When a (110)-oriented tetragonal ScPt5Zn4 surface (space group P4/mmm, tetragonal) (8.2 Å thick film) is calculated with vdW-DF-C09 (remark: doubtful: it includes the strain energy of another functional's geometry), the surface energy per unit area is 2.12 J/m².
When the (010) surface of LiAuS2 (space group C2/m) (12.4 Å film) is calculated with BEEF-vdW, the surface energy per unit area is 0.79 J/m².
When the (100) surface of MgNiSn2 (space group Cmmm) (11.5 Å film) is calculated with GAM (remark: doubtful: it includes the strain energy of another functional's geometry), the surface energy per unit area is 0.62 J/m².
We ran HSE06 hybrid DFT on a (001)-oriented orthorhombic Mg2InBi surface (space group Pmmn, orthorhombic) (10.5 Å thick film) (remark: doubtful: it includes the strain energy of another functional's geometry) and found that its surface energy per unit area is 0.30 J/m².
When the (11-20) surface of Nb2WCN2 (space group P-6m2) (7.3 Å film) is calculated with r2SCAN+SOC (remark: doubtful: it includes the strain energy of another functional's geometry), the surface energy per unit area is 2.93 J/m².
We ran HSE06 hybrid DFT on a (010)-oriented orthorhombic ZnGaNO surface (space group Pmc2_1, orthorhombic) (5.6 Å thick film) and found that its surface energy per unit area is 1.30 J/m².
When a (010)-oriented monoclinic Ni3AgSn3 surface (space group Cm, monoclinic) (6.1 Å thick film) is calculated with DFT (PBEsol), the surface energy per unit area is 1.13 J/m².
We ran PET-OMat-S (machine-learned potential) on a (110)-oriented cubic AcSCl surface (space group F-43m, cubic) (12.3 Å thick film) and found that its surface energy per unit area is 0.42 J/m².
We ran DFT-LDA on a (100)-oriented tetragonal In8Al surface (space group I4/mmm, tetragonal) (5.1 Å thick film) (remark: doubtful: it includes the strain energy of another functional's geometry) and found that its surface energy per unit area is 0.65 J/m².
We ran DFT (PBEsol) on a (010)-oriented orthorhombic TiCoAs surface (space group Pnma, orthorhombic) (3.7 Å thick film) and found that its surface energy per unit area is 2.08 J/m².
When the (001) surface of Ca3MgIn (space group Cmcm) (10.9 Å film) is calculated with r2SCAN meta-GGA, the surface energy per unit area is 0.62 J/m².
We ran MS2 on the (110) surface of HfZrO4 (space group I41/amd) (7.1 Å film) (remark: doubtful: it includes the strain energy of another functional's geometry) and found that its surface energy per unit area is 1.32 J/m².
When a (010)-oriented orthorhombic Cd2SSe surface (space group Pmmn, orthorhombic) (11.0 Å thick film) is calculated with r2SCAN meta-GGA, the surface energy per unit area is 0.35 J/m².
When a (010)-oriented monoclinic Sc4BBrCl4 surface (space group C2/m, monoclinic) (7.1 Å thick film) is calculated with DFT (PBEsol), the surface energy per unit area is 0.99 J/m².
When a (100)-oriented tetragonal PtPd3 surface (space group I4/mmm, tetragonal) (3.9 Å thick film) is calculated with DFT (PBEsol), the surface energy per unit area is 1.99 J/m².
When a (101)-oriented tetragonal MnAu4Ag surface (space group P4/mmm, tetragonal) (9.4 Å thick film) is calculated with LDA (VWN) (remark: not the ground state; doubtful: it includes the strain energy of another functional's geometry), the surface energy per unit area is 1.60 J/m².
When a (110)-oriented tetragonal MgRh3In2 surface (space group P4/mmm, tetragonal) (4.5 Å thick film) is calculated with PET-MAD-S 1.6 (machine-learned potential), the surface energy per unit area is 1.48 J/m².
When the (001) surface of PdAu2In6 (space group Immm) (20.6 Å film) is calculated with r2SCAN meta-GGA, the surface energy per unit area is 0.74 J/m².
We ran MACE-MPA-0 (machine-learned potential) on the (100) surface of TiNbMoCo (space group Imm2) (8.0 Å film) and found that its surface energy per unit area is 2.37 J/m².
When a (10-10)-oriented hexagonal Nb2Co3Ge surface (space group P6_3/mmc, hexagonal) (12.6 Å thick film) is calculated with DFT-LDA (remark: doubtful: it includes the strain energy of another functional's geometry), the surface energy per unit area is 3.12 J/m².
When the (10-10) surface of Sc3Pt2 (space group P-3m1) (15.7 Å film) is calculated with DFT (PBEsol), the surface energy per unit area is 1.84 J/m².
When a (11-20)-oriented hexagonal Sc4InGeC2 surface (space group P-6m2, hexagonal) (6.6 Å thick film) is calculated with DFT (PBEsol), the surface energy per unit area is 1.48 J/m².
When a (110)-oriented tetragonal Mg3VRh4 surface (space group P4/mmm, tetragonal) (10.8 Å thick film) is calculated with PET-OMat-S (machine-learned potential), the surface energy per unit area is 1.57 J/m².
When a (100)-oriented monoclinic Pb4CdTe5 surface (space group C2/m, monoclinic) (11.6 Å thick film) is calculated with r2SCAN meta-GGA, the surface energy per unit area is 0.38 J/m².
When a (110)-oriented monoclinic Ba3Pd2Ge4 surface (space group C2/m, monoclinic) (4.0 Å thick film) is calculated with MACE-MPA-0 (machine-learned potential), the surface energy per unit area is 0.62 J/m².
When the (101) surface of Hf4TiZn5 (space group P4/mmm) (9.5 Å film) is calculated with HISS, the surface energy per unit area is 2.14 J/m².
We ran optPBE-vdW on a (100)-oriented orthorhombic BaCaSi surface (space group Pnma, orthorhombic) (16.9 Å thick film) (remark: doubtful: it includes the strain energy of another functional's geometry) and found that its surface energy per unit area is 0.93 J/m².
When a (100)-oriented tetragonal Cu5Al2Si surface (space group I4/mmm, tetragonal) (5.6 Å thick film) is calculated with DFT (PBEsol), the surface energy per unit area is 1.43 J/m².
We ran r2SCAN meta-GGA on a (11-20)-oriented rhombohedral Mg2Cd2Se3Te surface (space group R3m, rhombohedral) (6.5 Å thick film) and found that its surface energy per unit area is 0.42 J/m².
When a (100)-oriented orthorhombic In4GaP4Sb surface (space group Imm2, orthorhombic) (6.3 Å thick film) is calculated with HSE12s+SOC (remark: doubtful: it includes the strain energy of another functional's geometry), the surface energy per unit area is 0.67 J/m².
When a (100)-oriented tetragonal WCo2Pt surface (space group I-4m2, tetragonal) (7.3 Å thick film) is calculated with DFT (PBEsol), the surface energy per unit area is 3.19 J/m².
When a (11-20)-oriented rhombohedral FrRhF6 surface (space group R-3, rhombohedral) (4.0 Å thick film) is calculated with DFT (PBEsol), the surface energy per unit area is 0.07 J/m².